{"formula": "BaSrAs2", "sg": "#187", "case": "in the BaCaAs2 lattice", "xc": "vdW-DF3-opt1", "density of states within about 0.2 eV of the Fermi energy [states/eV per atom]": 0.121}
{"formula": "Sr3ZnAl3Si2", "sg": "P-62m", "xc": "GGA-PBEsol", "remark": "doubtful", "density of states within about 0.2 eV of the Fermi energy [states/eV per atom]": 0.420}
{"formula": "MgNdPtGe2", "sg": "#119", "xc": "HSE", "density of states within about 0.2 eV of the Fermi energy [states/eV per atom]": 0.183, "spin polarisation in the vicinity of the Fermi level [%]": -7.45, "highest spin moment of any atom [μB]": 3.046}
{"formula": "TiFeNiAl", "sg": "#216", "case": "+4.5% equibiaxial strain in (001)", "xc": "HSEsol", "remark": "doubtful", "density of states within about 0.2 eV of the Fermi energy [states/eV per atom]": 0.276, "spin polarisation in the vicinity of the Fermi level [%]": 66.10, "highest spin moment of any atom [μB]": 1.810}
{"formula": "PtRhCuAl3", "sg": "#25", "xc": "r2SCAN-L", "density of states within about 0.2 eV of the Fermi energy [states/eV per atom]": 0.444}
{"formula": "Sc3NiGa2Al3", "sg": "#189", "xc": "WC", "density of states within about 0.2 eV of the Fermi energy [states/eV per atom]": 0.308}
{"formula": "HfZrCuZn", "sg": "P4mm", "case": "on the lattice of HfZrPdZn", "xc": "DFT-LDA", "density of states within about 0.2 eV of the Fermi energy [states/eV per atom]": 1.166, "mean Fermi velocity ⟨v_F⟩ [10⁵ m/s]": 2.033}
{"formula": "VGeAs", "sg": "#107", "xc": "DFT-LDA", "density of states within about 0.2 eV of the Fermi energy [states/eV per atom]": 0.555, "mean Fermi velocity ⟨v_F⟩ [10⁵ m/s]": 3.570}